Calculated properties

## Tl₆WO₁₂ in R3̄
GGA-PBEsol results
heat of formation: -1.1 eV atom⁻¹

## BeHg₃S₂Te₂ in R3m
SG4 results
heat of formation: -0.2 eV atom⁻¹

## MnPtCo3Ni3 in Amm2
rMS-RPBEl results
remark: doubtful: it includes the strain energy of another functional's geometry
heat of formation: -0.1 eV atom⁻¹

## Nb₇Ir in R3̄m
SevenNet-l3i5 (machine-learned potential) results
heat of formation: -0.1 eV atom⁻¹